At the r2SCAN+D4 level, BiLuO2Cl2 [P2_1/m] shows a holes' least distance to the next band, among the states near their edge of 0.08 eV, a hole mass in the lightest direction of 0.99 mₑ, a hole mass in the heaviest direction of 12.05 mₑ and a holes' distance to the next band at their edge of 0.21 eV.